{"compound": "intermetallic MnNi2Pt", "space_group": "P4/mmm", "method": "r2SCAN", "log moment slope with log volume": 0.54, "hydrostatic bulk modulus [GPa]": 195}
{"compound": "SrMnRhAs2 (strontium manganese rhodium arsenide)", "space_group": "I-4m2", "method": "r2SCAN", "log moment slope with log volume": 0.39, "hydrostatic bulk modulus [GPa]": 67.7}